Calculated properties

formula & space group & method & low-frequency dielectric constant \\
\hline
ScGaO₃ & C2/m & HSE06 & 11.8 \\